We ran DFT-r2SCAN on a neutral Te-site vacancy (V_{Te}) in hexagonal Sc6GaTe2 (space group P-62m, No. 189) (27-atom cell, from the pure elements) (remark: doubtful: it includes the strain energy of another functional's geometry) and found that its defect formation enthalpy ΔHf is 4.3 eV. When SnGeSb2Se5 (space group Cm) is calculated with MACE-MPA-0 (machine-learned potential), the cell volume per atom is 29 A^3/atom.